crystal & symmetry & case & experiment & functional & remark & result \\
\hline
Sr$_3$MgP & Pm-3m & neutral magnesium vacancy (V$_{Mg}$), 40-atom cell & - & HSE & - & mean density of states in a window of roughly ±0.4 eV centred on E$_F$ 0.705 states/eV per atom \\
TiTaC$_2$ & I4$_1$/amd & oxygen-on-carbon substitution (O$_{C}$), 1 in 16 & - & GGA-PBEsol & - & energy of substitution -3.17 eV \\
BaSr2Cu & - & (11-20) film, about 9 Å thick (on the ordered crystal's own axes) & - & r²SCAN & - & electron work function 2.48 eV \\
Tl2HgSe2 & Pbam & (010) surface, 22.8 Å film & - & r²SCAN+rVV10 & - & ionization potential (IP) 5.26 eV \\
Ag4Zn5Al & P4/mmm & (110) surface, 5.9 Å film & - & r²SCAN & doubtful: the k-mesh, or the interpolation on it, may be too coarse & mean nearest-neighbour distance 2.761 Å; distance between the top and bottom atomic planes of the slab 4.131 Å; closest atom–atom distance 2.744 Å \\
Cs$_2$Cd$_2$SnTe$_4$(010) & C2/m & 4.6 Å film & - & HSE & - & mean nearest-neighbour distance 2.971 Å; distance between the top and bottom atomic planes of the slab 2.695 Å; closest atom–atom distance 2.704 Å \\
B$_7$N$_4$P$_3$ & Imm2 & - & - & GGA-PBEsol & - & incompressibility 252 GPa \\
Cu$_2$MoCl$_6$ & R3 & nanosheet, 1 layer & - & HSE06+D3(BJ) & doubtful & computed VBM–CBM gap 0.78 eV \\
strontium metaantimonate (SrSb$_2$O$_6$) & C2/m & - & - & GGA-PBEsol & - & electron band mass 0.39 m0 \\
Sr$_4$Zn & I4/mmm & gallium-on-zinc substitution (Ga$_{Zn}$), 1 in 5 & - & HSE & - & mean density of states in a window of roughly ±0.4 eV centred on E$_F$ 0.887 states/eV per atom \\
Mg$_9$In$_4$ & I4/m & neutral indium vacancy (V$_{In}$), 39-atom cell & - & v2-sregTM & - & mean density of states in a window of roughly ±0.4 eV centred on E$_F$ 0.406 states/eV per atom \\
HfPt$_2$Au & - & slab cut parallel to the (110) plane, about 12 Å thick, with Ag for the outermost Au & - & DFT-LDA & - & electron work function 4.95 eV \\
AlGeP(11-20) & P3m1 & 3.9 Å film & - & HSEsol & - & electron affinity (EA) 3.99 eV \\
Sc$_{13}$Cu$_{11}$B$_2$O$_{26}$ & P1 & close pair & - & r²SCAN & doubtful: the cells may differ in a second way, such as a distortion that only some of them made, so their differences needn't come from the stated change & pair interaction energy (negative = attractive) -4.333 eV \\
2H-molybdenum ditelluride & P6$_3$/mmc & lithium-on-molybdenum substitution (Li$_{Mo}$), 1 in 8 & - & r²SCAN+rVV10 & doubtful: the moment doesn't fit the electron count, so bands are partly filled on this k-mesh & computed energy of the lowest unoccupied state relative to the highest occupied state 0.000 eV \\
V$_3$MnGa$_2$C$_2$ & P3m1 & neutral hydrogen in an interstitial position (H$_{i}$), 32-atom cell & - & r²SCAN & - & mean density of states in a window of roughly ±0.4 eV centred on E$_F$ 0.441 states/eV per atom; spin polarization around the Fermi energy -18.30 %; maximum local spin moment 2.706 μB \\
Ca$_2$Pd$_4$InSn & - & slab cut parallel to the (10-10) plane, about 8 Å thick, with Mg for the outermost Ca & - & GGA-PBEsol & - & computed VBM–CBM gap 0.00 eV \\
AlBN$_2$ & P-4m2 & neutral nitrogen vacancy (V$_{N}$) (next to 4 B), 32-atom cell & - & DD-r²SCANH & - & computed maximum bandgap in the neighbourhood of the Fermi energy 1.326 eV; computed energy of the lowest unoccupied state relative to the highest occupied state 0.000 eV \\
CrTaC$_2$(110) & P4/mmm & 10.8 Å film & - & HISS & doubtful & electron work function 4.47 eV \\
HgZn$_3$Te$_4$ & P1 & - & - & r²SCAN & - & a-axis lattice constant 4.393 Å; unit-cell edge length b 7.623 Å; length of lattice vector c 7.635 Å \\
stannite Cu2HgGeS4 & I-42m & Se substituting for Hg, 1 in 4 & undoped Cu2HgGeS4 (high-temperature orthorhombic, Pmn21): band gap 1.6 eV & HSE & - & computed maximum bandgap in the neighbourhood of the Fermi energy 1.242 eV; computed energy of the lowest unoccupied state relative to the highest occupied state 1.242 eV \\
HfAgAu$_7$ & Fmm2 & - & - & r²SCAN & - & volume 17.9 Å^3/atom \\
Pd3Au3Ga2 & P-62m & Li substituting for Pd, 1 in 9 & - & HSE & - & energy of substitution 0.08 eV \\
Y$_4$Ag$_2$InGa & R-3m & neutral yttrium vacancy (V$_{Y}$) (14-fold site), 32-atom cell & - & GGA-PBEsol & - & mean density of states in a window of roughly ±0.4 eV centred on E$_F$ 0.726 states/eV per atom \\